Simulation summary

r2SCAN+rVV10 run on ytterbium manganese antimonide (YbMn2Sb2) in P-3m1 finished: real part of the dielectric function at 633 nm = 15, imaginary part of the dielectric function at 633 nm = 8.9
r²SCAN run on calcium manganese phosphide (Ca2MnP2) in Ibam finished: shortest Mn–P distance = 2.43 Å, shortest Ca–P distance = 2.90 Å